Computed values

According to r2SCAN, InGaAlAs3 (Pm) has a lattice constant a of 7.132 Å, a lattice constant b of 4.111 Å and a lattice constant c of 10.06 Å. At the SCAN level, CoNiSi₄ (P4/mmm) shows a density of states within about 0.4 eV of the Fermi level of 0.183 states/eV per atom. At the rev-vdW-DF2 level, antimony replacing tellurium in ordered CdSe₀.₇₅Te₀.₂₅ (P4/mmm) (substituted fraction x = 1/4) shows a density of states within about 0.4 eV of the Fermi level of 0.350 states/eV per atom. According to PBE, a neutral vacancy on the molybdenum sublattice in a sheet of MoS₂ (-2.4% in-plane biaxial strain, 36-atom supercell) has a height between the outermost atoms of 3.180 Å, a mean outward shift of the defect site's first shell of neighbours of 0.006 Å and a largest shift of a host atom of 0.041 Å.